* Cr₃Au₅ [Cmmm], pressure: 6 GPa: r2SCAN+rVV10 (remark: not the ground state) density of states within about 0.2 eV of the Fermi level 0.495 states/eV per atom, spin polarisation near the Fermi level 35.42 %, largest spin moment on one atom 3.915 μB
* PtPd2Zn6 [C2/m], -0.75% biaxial strain in the (001) plane: HSE06 density of states within about 0.2 eV of the Fermi level 0.212 states/eV per atom, energy relative to the unstrained cell 0.757 meV/atom, mean in-plane stress, positive in tension -0.948 GPa
* RuGe [P6/mmm]: r2SCAN density of states within about 0.2 eV of the Fermi level 1.167 states/eV per atom, shear modulus (Hill average) 43.50 GPa, Young's modulus (Hill average) 121.0 GPa, elastic constant C11 236.4 GPa, elastic constant C12 211.2 GPa, elastic constant C13 112.9 GPa
* W3Mo2Ru5 [P4/mmm], on the lattice of Nb3Mo2Ru5: PBEsol density of states within about 0.2 eV of the Fermi level 1.008 states/eV per atom